At the r2SCAN meta-GGA level, MgZnO<sub>2</sub> (Pmc21) with Mo replacing 12.5% of the Mg atoms, i.e. 2.6×10²¹ Mo atoms per cm³ (ordered alloy, periodic array of neutral dopants, at the undoped r2SCAN lattice, site symmetry 1, no spin-orbit coupling) (remark: not checked against measurements; the host is distorted throughout the cell; another form is close in energy, and other methods may prefer it) shows a calculated second-lowest majority-spin in-gap impurity band, mean energy above the VBM of 2.33 eV, a calculated lower band edge of the next-to-lowest majority-spin impurity band in the gap, above E<sub>V</sub> of 2.22 eV, a calculated E<sub>top</sub> − E<sub>VBM</sub> of the second-lowest majority-spin impurity band in the gap of 2.40 eV, a filled fraction of the second-lowest in-gap impurity band (majority spin) of 100 %, a Mo site projection of the second-lowest spin-majority in-gap defect band of 60 % and a share of the second-lowest majority-spin intragap impurity band carried by the host atoms adjacent to the Mo dopant of 18 %.